formula, symmetry, functional, calculated Eg (with SOC) [eV]
SnRh5Ge, "P4/mmm, #123", DFT-r2SCAN, 0.00
BiMgO3, Pnma, DFT-HSE06, 0.00
TaZr3N4, "R-3m, #166", DFT-r2SCAN, 0.00
La2Au4SnBi, P-3m1, DFT-r2SCAN, 0.00